Computed values

Calculations on the point defect Gd(Pb) in antiferroelectric PbZrO3 (on the 4h site with 8 O neighbours at a mean 2.73 Å) with DFT (r2SCAN) yield a shortest Gd–O bond length, q = +1 of 2.38 Å, a displacement of Gd from the lattice site in charge state +1 of 0.09 Å, a shortest Gd–O bond length, q = -1 of 2.27 Å and a displacement of Gd from the lattice site in charge state -1 of 0.09 Å.